According to DFT (PBEsol), Fe<sub>5</sub>Co intermetallic (space group Cmmm) has a formation energy from the elements of 0.00 eV per atom. According to hybrid DFT (HSE06), La<sub>2</sub>PdCu<sub>3</sub> intermetallic (space group Pmm2) (remark: doubtful: it includes the strain energy of another functional's geometry) has a formation energy from the elements of -0.43 eV per atom. According to PET-MAD-S 1.6 (machine-learned potential), Pd<sub>9</sub>CdIn<sub>2</sub> intermetallic (space group P-3m1) has a formation energy from the elements of -0.43 eV per atom. At the PET-OMAD-S (machine-learned potential) level, Zn<sub>3</sub>AsI<sub>3</sub> (space group Pm) shows a formation energy from the elements of -0.51 eV per atom. At the hybrid DFT (HSE06) level, KGaSi (space group P-6m2) (remark: doubtful: it includes the strain energy of another functional's geometry) shows a formation energy from the elements of -0.12 eV per atom. At the PET-OMAD-S (machine-learned potential) level, ordered Ge<sub>0.125</sub>Si<sub>0.875</sub>C (space group F-43m) shows a formation energy from the elements of -0.19 eV per atom. At the hybrid DFT (HSE06) level, CuHg2As2O8 (space group P-1) shows a formation energy from the elements of -0.94 eV per atom. According to DFT (r2SCAN), the lithium vanadium oxide LiVO<sub>2</sub> (space group P6<sub>3</sub>/mmc) has a formation energy from the elements of -2.63 eV per atom. According to DFT (LDA), Ca<sub>2</sub>PBr (space group R-3m) has a formation energy from the elements of -1.76 eV per atom. According to hybrid DFT (HSE06), Li<sub>3</sub>BiSe<sub>3</sub>S (space group Cm) has a formation energy from the elements of -0.78 eV per atom. At the SCAN+rVV10 level, the calcium gallium oxide CaGa<sub>4</sub>O<sub>7</sub> (space group C2/c) (remark: doubtful: it includes the strain energy of another functional's geometry) shows a formation energy from the elements of -2.34 eV per atom. At the SevenNet-0 (machine-learned potential) level, BaYB<sub>2</sub>O<sub>6</sub> (space group R-3) shows a formation energy from the elements of -2.80 eV per atom. At the DFT (LDA) level, ordered Sn<sub>0.5</sub>Si<sub>0.5</sub>HfO<sub>4</sub> (space group Immm) shows a formation energy from the elements of -3.19 eV per atom. According to PET-OMat-S (machine-learned potential), ordered ZrTe<sub>0.5</sub>Se<sub>0.5</sub> (space group Imma) (remark: doubtful: it includes the strain energy of another functional's geometry) has a formation energy from the elements of -1.04 eV per atom. According to r2SCAN+rVV10, ordered Cd<sub>0.75</sub>Zn<sub>0.25</sub>S<sub>0.75</sub>Te<sub>0.25</sub> (space group Pm) has a formation energy from the elements of -0.77 eV per atom. According to DFT (PBEsol), the lithium zinc arsenide LiZnAs (space group P4/nmm) has a formation energy from the elements of -0.44 eV per atom.